DFT results

Calculations on Rb₂KTcO₄ (I-4) with r²SCAN yield a formation energy from the elements of -1.70 eV atom⁻¹. Calculations on Cs₂LiSbCl₆ (Fm-3m) with r²SCAN with spin–orbit coupling yield a valence-band spin-splitting energy of 0.00 meV, a valence-band spin-splitting coefficient α of 0.00 eV Å, a conduction-band spin splitting of 0.00 meV and a spin-splitting coefficient α_CB of 0.00 eV Å.